compound; system; functional; dNN(V–Se) at q = -1 [Å]; magnitude of the V displacement from its lattice site for defect charge -1 [Å]
orthorhombic antimony triselenide; vanadium-for-antimony substitution, 4c Wyckoff site, 5 Se neighbors, mean distance 2.84 Å; r2SCAN+rVV10; 2.56; 0.23